Computed values

Q: What does DFT (PBE) give for barium disilicate (C2/m, no. 12)?
A: The formation energy is -2.58 eV per atom.
In the lab, BaSi2O5 (Pnma) shows a formation enthalpy of -609 kcal/mol (298 K).

Q: What does DFT-LDA give for ScGaN₂ (R-3m, no. 166) (remark: doubtful: it includes the strain energy of another functional's geometry)?
A: The formation energy is -1.56 eV per atom.

Task: estimate the MACE-MPA-0 (machine-learned potential) result for TiSi₃C₄ (P3m1, no. 156).
Answer: formation energy -0.21 eV per atom

Q: What does DFT (PBEsol) give for TaNbN (P4/nmm, no. 129)?
A: The formation energy is -0.84 eV per atom.

Q: What does DFT (PBE) give for NaLaTi2O6 (I-42m) (remark: doubtful: it includes the strain energy of another functional's geometry)?
A: The formation energy is -3.00 eV per atom.

Task: estimate the PBE+D3(BJ) result for Ga₄Se₃Te₃ (Cm, no. 8).
Answer: formation energy -0.25 eV per atom

Task: estimate the rSCAN result for Ba2TaSnO6 (P4/mmm) (remark: doubtful: it includes the strain energy of another functional's geometry).
Answer: formation energy -2.83 eV per atom

Q: What does PBEsol+D3 give for Al₂AsSb (R3m, no. 160) (remark: doubtful: it includes the strain energy of another functional's geometry)?
A: The formation energy is -0.23 eV per atom.

Q: What does DFT (PBE) give for CsRbPb₂I₆ (P4/mmm, no. 123)?
A: The formation energy is -1.23 eV per atom.

Task: estimate the DFT (PBE) result for InAlO₃ (R32, no. 155).
Answer: formation energy -2.16 eV per atom

Task: estimate the DFT (PBE) result for half-Heusler TiNiGe.
Answer: formation energy -0.68 eV per atom

Q: What does PET-MAD-S 1.6 (machine-learned potential) give for B₂NP (P3m1, no. 156)?
A: The formation energy is -0.31 eV per atom.

Task: estimate the DFT (PBE) result for YFe₄Si₂ (Pmn2₁, no. 31).
Answer: formation energy -0.47 eV per atom

Q: What does SevenNet-l3i5 (machine-learned potential) give for mercury monoxide (P3₂21, no. 154) (remark: doubtful: it includes the strain energy of another functional's geometry)?
A: The formation energy is -0.26 eV per atom.
When HgO (P3221) is measured, the formation enthalpy is -90.18 kJ/mol (trigonal, 298.15 K).

Task: estimate the PBE+U result for Li4MnNi3O8 (R-3m).
Answer: formation energy -1.73 eV per atom

Task: estimate the vdW-DF-C09 result for RuCoNiSi₆ (P3m1, no. 156) (remark: doubtful: it includes the strain energy of another functional's geometry).
Answer: formation energy -0.40 eV per atom

Q: What does DFT (PBEsol) give for MgZn₇O₈ (Pm, no. 6)?
A: The formation energy is -1.64 eV per atom.

Task: estimate the DFT (PBEsol) result for BeSnO₂ (I-42d, no. 122).
Answer: formation energy -1.71 eV per atom

Q: What does DFT (PBEsol) give for Os₄Cd₃Si₃ (C2/m, no. 12)?
A: The formation energy is 0.06 eV per atom.

Q: What does SevenNet-0 (machine-learned potential) give for NiCu (Cmmm, no. 65)?
A: The formation energy is 0.06 eV per atom.

Task: estimate the PET-OMat-S (machine-learned potential) result for Ru₂CoNi₂Si₁₀ (R3m, no. 160).
Answer: formation energy -0.35 eV per atom

Task: estimate the PET-OMat-S (machine-learned potential) result for WReS₂Se₂ (P-6m2, no. 187) (remark: doubtful: it includes the strain energy of another functional's geometry).
Answer: formation energy -0.40 eV per atom

Q: What does DFT (PBE) give for Y₃Fe₆Al₂ (Im-3m, no. 229)?
A: The formation energy is -0.18 eV per atom.

Task: estimate the DFT-LDA result for tin monocarbide (Imm2, no. 44) (remark: doubtful: it includes the strain energy of another functional's geometry).
Answer: formation energy 1.06 eV per atom